According to PBEsol, a (100) slab of tetragonal Ga2CuSc2 in P4/mbm, tetragonal (12.9 Å thick) has a DOS near EF (about ±0.2 eV) of 0.810 states/eV per atom.

According to LDA, CaZn2GaAl in I-4m2 has a DOS near EF (about ±0.2 eV) of 0.345 states/eV per atom.

According to WC, CoPt2Cu4 in Immm has a DOS near EF (about ±0.2 eV) of 0.882 states/eV per atom, a spin polarisation of the electronic states near the Fermi level of -62.03 % and a maximum site-projected spin moment of 1.767 μB.

At the r2SCAN level, Mn3Fe2Co2 in R3m shows a DOS near EF (about ±0.2 eV) of 1.397 states/eV per atom.

According to LDA, cubic OsRb2F6 in Fm-3m, cubic has a DOS near EF (about ±0.2 eV) of 0.883 states/eV per atom, a spin polarisation of the electronic states near the Fermi level of -100 % and a maximum site-projected spin moment of 1.530 μB.

At the HSE06 level, a (010) slab of orthorhombic In2CuCa in Cmcm, orthorhombic (16.0 Å thick) shows a DOS near EF (about ±0.2 eV) of 0.268 states/eV per atom.

At the HISS level, the (100) surface of BaRhPdSb2 in P4/nmm (4.7 Å film) shows a DOS near EF (about ±0.2 eV) of 0.325 states/eV per atom.

At the PBEsol level, tetragonal ordered W0.75Mo0.25 in P4/nmm, tetragonal shows a DOS near EF (about ±0.2 eV) of 0.490 states/eV per atom.

At the HISS level, a (010) slab of orthorhombic NiPdCo4 in Amm2, orthorhombic (7.6 Å thick) shows a DOS near EF (about ±0.2 eV) of 0.186 states/eV per atom, a spin polarisation of the electronic states near the Fermi level of 21.88 % and a maximum site-projected spin moment of 2.213 μB.

According to r2SCAN, the (10-10) surface of Mg3Y2Au4 in P-3m1 (4.1 Å film) has a DOS near EF (about ±0.2 eV) of 0.521 states/eV per atom.

According to PBEsol, a (001) slab of cubic Rh4MgSe8 in F-43m, cubic (15.6 Å thick) has a DOS near EF (about ±0.2 eV) of 0.582 states/eV per atom.

According to HISS, the (001) surface of ZrNiGe in Pnma (3.6 Å film) has a DOS near EF (about ±0.2 eV) of 0.543 states/eV per atom.

At the PBEsol level, a (11-20) slab of rhombohedral Co7Ir in R-3m, rhombohedral (3.8 Å thick) shows a DOS near EF (about ±0.2 eV) of 1.576 states/eV per atom, a spin polarisation of the electronic states near the Fermi level of -61.32 % and a maximum site-projected spin moment of 1.932 μB.

At the r2SCAN+SOC level, TaSnSe2 in P63/mmc (remark: doubtful) shows a DOS near EF (about ±0.2 eV) of 0.384 states/eV per atom.

According to MGGAC, a (100) slab of tetragonal GaNiPdMn in I-4m2, tetragonal (3.8 Å thick) has a DOS near EF (about ±0.2 eV) of 0.507 states/eV per atom and a maximum site-projected spin moment of 4.325 μB.

At the LDA level, a (11-20) slab of rhombohedral Ga2Y2Se in R-3m, rhombohedral (4.1 Å thick) shows a DOS near EF (about ±0.2 eV) of 0.766 states/eV per atom.

According to LDA, the (110) surface of YAlSi in I41md (7.2 Å film) has a DOS near EF (about ±0.2 eV) of 0.453 states/eV per atom.

According to PBEsol, a (11-20) slab of rhombohedral Al2NiSr in R3m, rhombohedral (6.3 Å thick) has a DOS near EF (about ±0.2 eV) of 0.805 states/eV per atom.

According to BEEF-vdW, a (10-10) slab of hexagonal AgZr2Sc6 in P-62m, hexagonal (7.3 Å thick) has a DOS near EF (about ±0.2 eV) of 1.750 states/eV per atom.

At the r2SCAN+rVV10 level, the (110) surface of Ti3NbRu4 in P4/mmm (4.3 Å film) (remark: doubtful) shows a DOS near EF (about ±0.2 eV) of 0.666 states/eV per atom.

According to PBEsol, the (11-20) surface of Mg7In2 in P-31m (8.3 Å film) (remark: doubtful: the cells may differ in a second way, such as a distortion that only some of them made, so their differences needn't come from the stated change) has a DOS near EF (about ±0.2 eV) of 0.377 states/eV per atom.

At the rev-vdW-DF2 level, tetragonal Pd3Mo in I4/mmm, tetragonal shows a DOS near EF (about ±0.2 eV) of 0.777 states/eV per atom and a mean Fermi speed of 3.727 10⁵ m/s.

At the HSE06 level, a (101) film of Cu2Al5 (about 8 Å thick) (remark: doubtful) shows a DOS near EF (about ±0.2 eV) of 0.315 states/eV per atom.

According to HSE06, a (100) slab of tetragonal Pd2CaSiP in I4mm, tetragonal (6.2 Å thick) has a DOS near EF (about ±0.2 eV) of 0.366 states/eV per atom.